Task: estimate the PBEsol result for SiTe₂ (space group I-42d) (uniaxial [001] strain of -0.8%).
Answer: softest optical mode frequency at q = 0 (negative if unstable) 41.00 cm-1, lattice thermal conductivity at 300 K, averaged over x, y and z 1.557 W/(m K), lattice contribution to the thermal conductivity normal to the c axis at 300 K 1.391 W/(m K), lattice thermal conductivity κL along c at 300 K 1.890 W/(m K) and direction-averaged lattice contribution to the thermal conductivity at 300 K with every element isotopically pure 1.593 W/(m K)

Task: estimate the PET-OMAD-S (machine-learned potential) result for the La-Ag-In compound LaAgIn₅ (space group P4/mmm).
Answer: bulk modulus 55 GPa

Q: What does LDA give for the vanadium selenide V₂Se (space group P4/nmm)?
A: The average DOS within approximately ±0.2 eV of the Fermi level is 0.834 states/eV per atom.

Q: What does HSE06 give for the Ta-V-W compound Ta₂V₂W₃ (space group R-3m)?
A: The calculated energy band gap is 0.00 eV.

Q: What does PBEsol give for the Ru-Ag-Ni compound Ru₂AgNi (space group P4mm)?
A: The θD from elastic constants is 416.6 K.

Task: estimate the r2SCAN result for MoPd4 (space group I4/m) (+2% biaxial strain in the (001) plane).
Answer: strain component in the direction normal to (001) -2.508 %

Q: What does PBEsol give for the Ti-Pt compound Ti₃Pt₄ (space group I4/mmm) (uniaxial [100] strain of +0.8%)?
A: The softest optical mode frequency at q = 0 (negative if unstable) is 64.44 cm-1.

Task: estimate the PBEsol result for body-centered tetragonal In (uniaxial [001] strain of -1%).
Answer: in-plane ρ0 × λ (⊥ c) 7.048 10⁻¹⁶ Ω m² and ρλ along the c-axis 6.595 10⁻¹⁶ Ω m²

Q: What does mBEEF give for the titanium silicide Ti₂Si (space group Immm)?
A: The average DOS within approximately ±0.2 eV of the Fermi level is 0.659 states/eV per atom and the average Fermi velocity is 2.910 10⁵ m/s.

Task: estimate the PBEsol0+SOC result for CsBiSTe (space group R3m).
Answer: calculated energy band gap 1.72 eV

Task: estimate the HSE12 result for the vanadium sulfide VS (space group P-6m2).
Answer: calculated energy band gap 0.00 eV

Task: estimate the PBEsol result for the Nb-Mo-Ir-Al compound Nb₂Mo₄IrAl (space group Pm) (remark: doubtful).
Answer: electron-phonon coupling strength λ 1.275 and 300 K electron mean free path 1.008 nm